Simulation summary

## a-Ga-Zn-O (cation ratio Ga:Zn = 1:1), O atom (bonded to 2 Ga and 2 Zn; 2.53 Å from the defect) at an O vacancy holding two H (charge 0; as two H on metals; the missing O was bonded to 2 Ga and 2 Zn; nearest metals Ga at 1.9 Å, Zn at 2.3 Å, Zn at 2.7 Å, Zn at 3.0 Å and Ga at 3.0 Å)
HSE06 on r2SCAN geometries results
remark: such values missed their lab check; a learned potential made the glass
¹⁷O QCC (C_Q): -3.60 MHz

## freestanding (110)-oriented ZrO₂ thin film 6 cation layers thick, cut from the ferroelectric orthorhombic Pca2_1 phase, polar axis c, bare
r2SCAN+rVV10 results
remark: not checked against measurements; the k-mesh can miss a band edge
depth of the bulk conduction band minimum below the mean vacuum level of the two faces: 1.73 eV

## MoN (#62), Ti_Mo, rich limits set by the pure elements or spontaneous vacancies, ignoring other compounds
optB86b-vdW on r2SCAN geometries results
remark: not checked against measurements; the perfect host can distort, which makes this less sure
solution energy of Ti under Mo-rich conditions, relative to bulk Ti: -2.42 eV
solution energy of Ti under N-rich conditions, relative to bulk Ti: -3.49 eV

## Si(100)-(2×1), with one Cl on each dimer atom, reaction Cl* + SiH3Me → H* + SiH2MeCl (SiH3Me = methylsilane), 1.18 nm² cell
HSE06-D3(BJ)//r2SCAN+rVV10 results
remark: r2SCAN+rVV10 missed its lab check on barriers
energy barrier with respect to the adsorbed state: 1.44 eV
ETS − E(separated reactants): 1.21 eV

## three-step thermal ALD of Mo on the Mo(110) surface with sequential Mo(CH₂CHCH₂)₄, O₂ and NH₃ exposures, doses: 10 Pa for 2 s then 100 Pa for 10 s then 100 Pa for 10 s, with 5 s purges
a mean-field microkinetic model on rev-vdW-DF2 (worse than guessing on published processes) results
remark: this model missed its lab check; the precursor already loosens a ligand as it lands; the model has no sink for the precursor's carbon, so any that stays limits growth; saturation is unsure, as dense layers rebuild the surface; rests on which adsorbates are assumed to crowd each other; the precursor may go on decomposing, so the real window may end far lower; the film may be impure
onset temperature of the ALD window in a scan from 50 to 400 °C: 400 °C

## gas-phase dissociative ionization e⁻ + SiMe3(OH) → SiMe2(OH) + CH3⁺ + 2 e⁻
CCSD(T)//ωB97X-D3(BJ) results
remark: not checked against measurements
thermochemical threshold Eth(0 K): 13.79 eV

## AlN(10-10) surface with every topmost Al capped by one OH and every topmost N by one H, Cl atom (in ClMoO2; bonded to Mo) of the adsorbed product of the step O-H* + MoO2Cl2 → O-MoO2Cl* + HCl, coverage 1.08 per nm²
r2SCAN ΔSCF on r2SCAN+rVV10 geometries results
remark: not checked against measurements; the surface is metastable, as it has a lower form; the product may have lower forms
EB(Cl 2p3/2) − EB(Cl 2p3/2, Cl bonded to Mo in MoO₂Cl₂ gas): -2.62 eV
initial-state component of the Cl 2p3/2 binding energy shift with respect to Cl bound to Mo in gaseous MoO₂Cl₂: -1.63 eV
screening contribution to the Cl 2p3/2 binding energy shift with respect to Cl bound to Mo in gaseous MoO₂Cl₂: -0.99 eV

## gas-phase conversion of Ir(CH₂CHCH₂)(CO)₃ to Ir(SiH₃)(CO)₃ via silylation by SiH₄ with release of CH₃CHCH₂
PBE0-D3(BJ) on a saddle from the learned potential OrbMol-v2 results
remark: not checked against measurements; DFT didn't confirm this saddle
transition-state energy without ZPE or thermal corrections vs. the free reactants (singlet route, step 1 of 2): 38.7 kJ/mol

## free pair of neutral manganese and mercury atoms, lowest electronic state found, relative to the separate atoms
scalar-relativistic ωB97M-V results
remark: not checked against measurements
interaction energy ΔE_int at 0.3 Å: 10970.9 eV
interaction energy ΔE_int at 0.35 Å: 7268.7 eV
interaction energy ΔE_int at 0.4 Å: 4940.8 eV
interaction energy ΔE_int at 0.45 Å: 3478.5 eV
interaction energy ΔE_int at 0.5 Å: 2518.6 eV
interaction energy ΔE_int at 0.6 Å: 1371.7 eV

## InGaZnO₄ (amorphous, low density, 5.24 g/cm³), Zn atom (neighbours O at 1.91, 1.96, 1.97 and 2.17 Å; nearest metal Zn at 3.02 Å; 2.62 Å from the defect) at interstitial H (charge +1; as a hydroxyl; nearest metals Zn at 2.4 Å, In at 2.6 Å, Zn at 2.6 Å, Zn at 2.8 Å and In at 2.9 Å)
HSE06 ΔSCF on r2SCAN geometries results
remark: not checked against measurements; a learned potential made the glass; without the cell's charged background, about 0.2 eV higher per unit of positive charge
Zn 2p XPS binding energy shift vs. the mean over Zn atoms in the defect-free film: 0.42 eV

## gas-phase electron collision with CH₃CF=CH₂ that yields a singly charged atomic hydrogen cation, neutral CH₃CFCH and 2 free electrons, parent molecule: 2-fluoropropene
B2GP-PLYP-D3(BJ)//ωB97X-D3(BJ) results
remark: this method's mean absolute error is over its lab check's limit
thermochemical threshold Eth(0 K): 18.43 eV

## alpha-quartz SiO₂ (#154), C_O–Cuᵢ center, charge +1, spin 1, about C1 symmetry, nucleus: Cu with 1 C at 1.90 Å and 3 O at 2.05 to 2.11 Å, part of the defect, 1.9 Å from the atom with the most spin
r2SCAN on HSE06 geometries results
remark: transition-metal guests' couplings missed their lab check; the ground state is unsure; the orbital term is left out, and may be large
⁶³Cu anisotropic hyperfine constant b (A∥ = a + 2b): 83.0 MHz

## the reaction CH3NH* → CH3* + NH* on Ru(10-15)
rev-vdW-DF2 results
breaking C-N bond distance at the TS: 1.98 Å
imaginary frequency of the transition state (magnitude, rigid slab): 579 cm⁻¹
Bader charge on the adsorbate in the transition state (net): -0.46 e
zero-point energy contribution to the forward activation barrier: -0.14 eV

## gaseous WOBr2⁻, doublet, anion of: dibromooxotungsten
ωB97X-D3(BJ) results
ZPVE: 0.117 eV

## SiC (#186), As substituting for Si at the (0001) single Shockley-type stacking fault, (3,1) in Zhdanov notation,, 4H polytype, Zhdanov numbers counted towards the Si face, charge +1, relative to its hexagonal site in the bulk on the polar fault's lower-energy side
HSE06 on r2SCAN geometries (VASP) results
remark: not checked against measurements; uncertain by about 0.005 eV from the potential step across the fault
segregation energy E_seg (negative if favorable) in locally cubic stacking, 0.9 Å from the fault center on the anion-face side: 0.025 eV
site energy at 1.6 Å from the fault center toward the cation face (hexagonal stacking): 0.076 eV
segregation energy E_seg (negative if favorable) in locally cubic stacking, 3.5 Å from the fault center on the anion-face side: -0.003 eV

## alpha-Al₂O₃, Irᵢ, net spin 0 μB at charge +1 and 1 μB at charge 0
HISS results
remark: one charge is never the lowest (negative U); such barriers missed their lab check, and real ones can be far lower
ΔEb for electron capture, q = +1 (classical, from potential energy curves along the configuration coordinate): 0.13 eV
Marcus barrier for electron capture in charge state +1: 0.10 eV
Marcus hole-capture barrier, q = 0: 1.80 eV

## HfO2 (P42/nmc), interstitial Mo
r²SCAN results
remark: this charge state isn't settled
Bader charge on Mo for defect charge state q = +6: 2.69 e
Bader charge on Mo for defect charge state q = +5: 2.42 e
Bader charge on Mo for defect charge state q = +4: 2.11 e
Bader charge on Mo for defect charge state q = +3: 1.79 e
Bader charge on Mo for defect charge state q = +2: 1.46 e
Bader charge on Mo for defect charge state q = +1: 1.14 e

## reaction [Au(H₂O)₄]³⁺ + C₅H₇O₂⁻ ⇌ [Au(C₅H₇O₂)(H₂O)₃]²⁺ + H₂O in aqueous solution, ligand, in any protonation state: acetylacetonate
r2SCAN-D4/SMD//B3LYP-D4 with no outer waters results
remark: the same calculation in ωB97M-V/SMD missed its lab check; the method's mean absolute error on like measurements is 8.8 log units; a structure keeps a stray imaginary mode
log10 of the complex formation constant at 25 °C: 46.9

## SiO2 on 4H-SiC(11-20), C dangling bond (backed by three Si) with added F (charge 0; 0.2 Å into the 4H-SiC from the interface; nearest its centre are C at 0.7 Å, F at 0.7 Å and Si at 2.1 Å) in a stack
PBEsol on HSE06 geometries results
remark: atoms' shifts narrowly missed their lab check; one small model of the interface
initial-state contribution to the defect-induced Si 2p binding-energy shift of an atom 3.3 Å from the defect's center: -0.05 eV
initial-state contribution to the defect-induced Si 2p binding-energy shift of an atom 3.4 Å from the defect's center: -0.07 eV
average initial-state C 1s BE shift due to the defect for the 2 atoms in the lower-valued of 2 groups 3.6 Å from its center: 0.01 eV
defect-induced C 1s core-level binding energy shift (initial-state approximation, single atom at 3.6 Å from the defect centre, higher-valued of 2 groups there): 0.10 eV

## Au(N₂) + Cl channel of gas-phase AuCl(N₂) dissociation
CCSD(T)//ωB97X-D3(BJ) results
remark: not checked against measurements; a ligand is only loosely held, with no true bond
bond cleavage energy at 0 K: 4.04 eV

## amorphous In-Ga-Zn oxide (In:Ga:Zn = 2:1:1), O atom (bonded to 1 In and 2 Ga; 2.72 Å from the defect) at an O vacancy (charge 0; the missing O was bonded to 2 In and 1 Ga; nearest metals In at 1.6 Å, In at 1.8 Å, In at 2.7 Å, Ga at 2.8 Å and Ga at 3.4 Å)
r²SCAN results
remark: not checked against measurements; a learned potential made the glass; with the core hole its sign may differ
initial-state contribution to the O 1s binding energy shift from the average over O atoms in the defect-free film: -0.20 eV
initial-state ΔBE(O 1s) vs. the same atom without the defect: 0.18 eV

## Rh₆MgAs₄ (#187), r2SCAN structure
r2SCAN with spin–orbit coupling results
ballistic-limit conductance per cross-sectional area, current crossing the (0001) plane: 0.307 ×10¹⁵ S/m²
ballistic-limit conductance per cross-sectional area, current crossing the (10-10) plane: 0.308 ×10¹⁵ S/m²
ballistic-limit conductance per cross-sectional area, current crossing the (11-20) plane: 0.313 ×10¹⁵ S/m²
ballistic-limit conductance per cross-sectional area, current crossing the (10-11) plane: 0.315 ×10¹⁵ S/m²

## second intermediate in the aqueous cleavage of the Si-O bond of Si-OH at a corner of the cage Si4O6, whose other corners bear H (a cluster model of SiO2) by H3PO4, 3 further explicit waters, etchant at 1 mol/L, associative path; at this point: adduct
B3LYP-D4/C-PCM results
Si–O(leaving group) distance: 1.879 Å

## surface-bound CH₃C(CH₂)(CH₃)N on (10-11)-oriented hexagonal MoSi₂ with silicon termination
rev-vdW-DF2 results
d_min(C–Si), adsorbate C to surface Si: 1.95 Å
d_min(N–Si), adsorbate N to surface Si: 1.75 Å
d_min(N–Mo), adsorbate N to surface Mo: 2.07 Å
max. C-C bond length (adsorbate): 1.58 Å
internal C-N bond length of the adsorbate: 1.50 Å

## Rh(211) with adsorbed H₂O
r2SCAN+rVV10//rev-vdW-DF2 results
remark: the same calculation in rev-vdW-DF2 missed its lab check on binding energies; the slab's lower magnetic state isn't used
harmonic-oscillator adsorption free energy at 10 Pa, 200 °C: 0.23 eV
harmonic-oscillator adsorption free energy at 10 Pa, 300 °C: 0.43 eV
harmonic-oscillator adsorption free energy at 10 Pa, 400 °C: 0.63 eV

## the reaction Co(tmeda)* → Co(CH3N(CH2)CH2CH2N(CH3)CH3)* + H* on Al/Co-terminated CoAl(110), tmeda: tetramethylethylenediamine
RPBE//rev-vdW-DF2 results
remark: may include the slab's own magnetism; the program warned about an electronic state
barrier height from the adsorbed reactant to the transition state: 1.17 eV

## free pair of neutral silicon and rhenium atoms, lowest electronic state found, head-on collision, by centre-of-mass energy
scalar-relativistic LDA results
remark: not checked against measurements
apsis of the collision at 300 eV: 0.795 Å
apsis of the collision at 1000 eV: 0.564 Å
apsis of the collision at 3000 eV: 0.3951 Å

## bare W(110), ordered monolayer of the phosphonic acid C11H25O3P (R-PO(OH)2 → RPO3H* + ½ H2, R = undecyl), 3.54 molecules per nm², 1 per cell
BEEF-vdW on rev-vdW-DF2 geometries results
remark: not checked against measurements
per-molecule reaction energy ΔEr (from the uncoated surface and gaseous reactant, ΔEr < 0 favorable): -2.97 eV
WF of the uncoated surface: 5.05 eV

## a 5-layer stack of WS2 in AbA CaC AbA BcB CbC stacking, sites lettered from the bottom, anions in capitals
rev-vdW-DF2 results
remark: not checked against measurements
VB edge position relative to E_vac on the upper side: -5.405 eV
conduction band edge with respect to the vacuum level above the slab: -4.342 eV

## gaseous AlH2(NEt2)⁻, doublet, anion of: (diethylamido)dihydridoaluminium
ωB97X-D3(BJ) results
remark: the ion is at best metastable
Hirshfeld partial charge on aluminum: -0.08 e
Hirshfeld charge on each terminal H atom bonded to the central Al: -0.24 e
stockholder (Hirshfeld) charge of the diethylamido ligand: -0.45 e
Al Hirshfeld spin population: 0.78
unpaired spin population on each terminal H of the central Al from Hirshfeld analysis: 0.05
net Hirshfeld spin of the N(C2H5)2 fragment: 0.13

## the transition state in the aqueous cleavage of the Ge-Si bond of GeH2(SiH3)-SiH3 (a cluster model of SiGe) by H2F3⁻, 3 further explicit waters, etchant at 1 mol/L, direct path with no adduct; at this point: Ge-F forms, Ge-Si breaks and 2 H transfers
B3LYP-D4/C-PCM results
Ge–Si(leaving group) distance: 3.301 Å
absolute value of the imaginary frequency: 938 cm⁻¹
Ge···F distance for the bond being formed: 1.867 Å
forming bond–leaving group bond angle: 176 °

## Ti (P63/mmc), randomly placed interstitial C atoms, 6.2 per 100 lattice sites
PBEsol results
r.m.s. atomic displacement √⟨u²⟩ relative to the lattice sites: 0.05 Å
largest principal strain against the perfect crystal at equal volume (in any cell, uncertain by up to 2 points): 0.4 %
mean number of titanium neighbours around an interstitial: 6